First-principles data

compound; symmetry; system; theory; substitution energy [eV]
LiFeO2; #141; substitutional Co on the Fe site (Co_Fe), 1/8 substitution; GGA-PBEsol; 0.34